* 1T-TaS2 (P-3m1), +2% uniaxial strain along [11-20]: DFT (LDA) DOS within ~0.2 eV of EF 0.548 states/eV per atom, Fermi velocity averaged over the Fermi surface 4.980 10⁵ m/s
* CrB-type VB (Cmcm), -0.75% uniaxial strain along [100]: DFT-PBEsol DOS within ~0.2 eV of EF 0.307 states/eV per atom, Fermi velocity averaged over the Fermi surface 4.070 10⁵ m/s, total energy per atom referenced to zero strain 0.782 meV/atom, uniaxial stress (tension positive) -3.538 GPa
* U2AsN2 (P-3m1): DFT (r2SCAN) DOS within ~0.2 eV of EF 0.593 states/eV per atom, spin polarisation in the vicinity of the Fermi level 99.99 %, arithmetic mean of the Voigt and Reuss shear moduli 80.30 GPa, modulus of elasticity (Hill average) 200.6 GPa, elastic stiffness constant C11 231.6 GPa, elastic stiffness constant C12 89.17 GPa
* ZrNi2Si2 (I4/mmm): r2SCAN+rVV10 DOS within ~0.2 eV of EF 0.548 states/eV per atom
* hexagonal niobium disulphide (NbS2) (P-6m2), at 4 GPa: rSCAN DOS within ~0.2 eV of EF 0.847 states/eV per atom, Fermi velocity averaged over the Fermi surface 2.662 10⁵ m/s
* tetragonal UPtAs2 (P4/nmm): hybrid DFT (HSE06) DOS within ~0.2 eV of EF 0.435 states/eV per atom, spin polarisation in the vicinity of the Fermi level 7.59 %, maximum local spin moment 1.872 Bohr magnetons
* tetragonal LaIr2Ga2 (I4/mmm): SOGGA DOS within ~0.2 eV of EF 0.456 states/eV per atom
* orthorhombic Nb3W3Mo2 (Cmm2), +2% uniaxial strain along [100]: DFT-PBEsol DOS within ~0.2 eV of EF 0.582 states/eV per atom, total energy per atom referenced to zero strain 6.499 meV/atom, uniaxial stress (tension positive) 6.484 GPa
* Ta2Nb3Au (Cmmm): r2SCAN+rVV10 DOS within ~0.2 eV of EF 0.913 states/eV per atom
* tetragonal CoAu5 (P4/mmm), +0.75% biaxial strain in the (001) plane: DFT-PBEsol DOS within ~0.2 eV of EF 0.727 states/eV per atom, spin polarisation in the vicinity of the Fermi level -64.16 %, maximum local spin moment 1.770 Bohr magnetons, mL (most magnetic element) 0.058 Bohr magnetons, total energy per atom referenced to zero strain 0.713 meV/atom, average in-plane stress (tensile positive) 0.897 GPa
* tetragonal Pd5PbSb (P4/mmm): BEEF-vdW DOS within ~0.2 eV of EF 0.465 states/eV per atom
* Zr2B3 (Cmcm), +2% uniaxial strain along [001]: DFT (r2SCAN) DOS within ~0.2 eV of EF 0.355 states/eV per atom, total energy per atom referenced to zero strain 6.643 meV/atom, uniaxial stress (tension positive) 8.996 GPa
* monoclinic Ba3Ga4Ge2 (C2/m), -1.5% biaxial strain in the (001) plane: DFT (r2SCAN) DOS within ~0.2 eV of EF 0.395 states/eV per atom, total energy per atom referenced to zero strain 4.572 meV/atom, average in-plane stress (tensile positive) -1.674 GPa
* orthorhombic Ti5Pb (Cmmm), +0.5% biaxial strain in the (001) plane: DFT (r2SCAN) DOS within ~0.2 eV of EF 1.108 states/eV per atom, total energy per atom referenced to zero strain 0.095 meV/atom, average in-plane stress (tensile positive) 0.579 GPa
* HfTi3C2N2 (Pmmm), +0.5% biaxial strain in the (001) plane: DFT-PBEsol DOS within ~0.2 eV of EF 0.292 states/eV per atom, total energy per atom referenced to zero strain 0.934 meV/atom, average in-plane stress (tensile positive) 2.975 GPa
* Ti4VIn3 (I4/mmm), +3% uniaxial strain along [100], other dimensions held: hybrid DFT (HSE06) DOS within ~0.2 eV of EF 0.361 states/eV per atom, total energy per atom referenced to zero strain 10.13 meV/atom, uniaxial stress (tension positive) 5.887 GPa